DFT results

r²SCAN gives Ag replacing Pd (Ag_Pd) (site 1 of 4) in tetragonal Pt-Pd-Zn compound PtPd₉Zn₂ (space group P4/mmm, no. 123) (sublattice concentration 1/36) a substitution energy of 0.1 eV.
GGA-PBEsol predicts that Si replacing Al (Si_Al) in rhombohedral Ba-Cu-Zn-Al compound BaCuZnAl (space group R3m, no. 160) (sublattice concentration 1/8) has a substitution energy of -0.1 eV.
TM gives Hf replacing Zr (Hf_Zr) (14-fold site) in orthorhombic zirconium cobalt silicide (ZrCoSi₂) (space group Immm, no. 71) (sublattice concentration 1/8) (remark: doubtful: it includes the strain energy of another functional's geometry) a substitution energy of 0.3 eV.
MACE-MPA-0 (machine-learned potential) gives Lu replacing Y (Lu_Y) (6-fold site) in triclinic yttrium copper oxide (Y₃CuO₆) (space group P-1, no. 2) (sublattice concentration 1/9) a substitution energy of -0.3 eV.
GGA-PBEsol predicts that O replacing N (O_N) (site 2 of 3) in triclinic calcium molybdenum nitride (Ca₂MoN₃) (space group P-1, no. 2) (sublattice concentration 1/18) has a substitution energy of -1.4 eV.
GGA-PBEsol predicts that Pb replacing Cu (Pb_Cu) in orthorhombic CaCuLaSe₂Te (space group Cmcm, no. 63) (sublattice concentration 1/6) has a substitution energy of 2.2 eV.
GGA-PBEsol predicts that Mn replacing Nb (Mn_Nb) in cubic Nb-Pd-Cu compound NbPdCu₄ (space group F-43m, no. 216) (sublattice concentration 1/4) has a substitution energy of 0.7 eV.
PET-OMat-S (machine-learned potential) predicts that B substituting for P (site 2 of 2) in CdP2 (space group Pna21) (1 in 16) has a substitution energy of 1.4 eV.
PET-MAD-S 1.6 (machine-learned potential) predicts that P substituting for C (site 3 of 3) in Hf4Ti4C5 (space group R3m) (1 in 10) has a substitution energy of 0.0 eV.
MACE-MPA-0 (machine-learned potential) predicts that Bi replacing As (Bi_As) (site 2 of 3) in rhombohedral indium gallium arsenide (InGa₆As₇) (space group R3, no. 146) (sublattice concentration 1/14) has a substitution energy of 1.2 eV.
HSE predicts that Mg replacing Ag (Mg_Ag) (site 3 of 3) in tetragonal Zr-Ag compound ZrAg₅ (space group P4/mmm, no. 123) (sublattice concentration 1/20) has a substitution energy of -0.3 eV.
r²SCAN predicts that Li replacing Pd (Li_Pd) in CsCl-type MnPd (sublattice concentration 1/16) has a substitution energy of 0.9 eV.
HSE predicts that Ir replacing Co (Ir_Co) (12-fold site) in hexagonal Co-Al compound Co₂Al₅ (space group P6₃/mmc, no. 194) (sublattice concentration 1/8) (remark: doubtful: it includes the strain energy of another functional's geometry) has a substitution energy of -1.9 eV.
r²SCAN+D3(BJ) gives Cl substituting for S (site 1 of 2) in Pt2S2SeTe (space group P21/m) (1 in 8) a substitution energy of 0.4 eV.
r²SCAN gives Fe replacing Ir (Fe_Ir) in cubic Mo-Ir-Pt compound Mo₆IrPt (space group Pm-3, no. 200) (sublattice concentration 1/4) a substitution energy of 0.5 eV.
r²SCAN predicts that Al substituting for Hg (4-fold site) in Cs5Hg19 (space group I4/m) (1 in 19) has a substitution energy of 1.0 eV.
MACE-MPA-0 (machine-learned potential) gives Ni replacing Ir (Ni_Ir) in cubic La-Ir-Pd compound La₂IrPd (space group Fm-3m, no. 225) (sublattice concentration 1/8) a substitution energy of 0.9 eV.
r²SCAN+rVV10 gives Sn replacing Ga (Sn_Ga) in monoclinic Ca-Ga-Al compound Ca₂GaAl₂ (space group C2/m, no. 12) (sublattice concentration 1/6) a substitution energy of 0.0 eV.
r²SCAN+SOC predicts that La replacing Sr (La_Sr) in rhombohedral Ba-Sr-Zn-Al compound BaSrZnAl (space group R3m, no. 160) (sublattice concentration 1/7) has a substitution energy of 0.0 eV.
HSE gives P replacing Ge (P_Ge) (site 1 of 5) in trigonal Ge₅Si₂Sn₅ (space group P3m1, no. 156) (sublattice concentration 1/15) (remark: doubtful: it includes the strain energy of another functional's geometry) a substitution energy of 0.5 eV.
HSE gives Al replacing Ge (Al_Ge) (site 1 of 2) in monoclinic As₃CuGe₂ (space group Cc, no. 9) (sublattice concentration 1/12) a substitution energy of -0.9 eV.
GGA-PBEsol predicts that Zr substituting for Pd (site 3 of 3) in vysotskite (PdS) (space group P42/m) (1 in 16) has a substitution energy of -2.2 eV.
OFR2 gives Cd replacing Zn (Cd_Zn) in tetragonal thallium zinc tin selenide (Tl₂ZnSnSe₄) (space group I-42m, no. 121) (sublattice concentration 1/4) (remark: doubtful: it includes the strain energy of another functional's geometry) a substitution energy of 0.1 eV.
BEEF-vdW predicts that vanadium replacing Ti in orthorhombic Ti-Ni-Cu compound TiNi₄Cu₃ (space group Fmmm, no. 69) (sublattice concentration 1/4) (remark: doubtful: it includes the strain energy of another functional's geometry) has a substitution energy of 0.9 eV.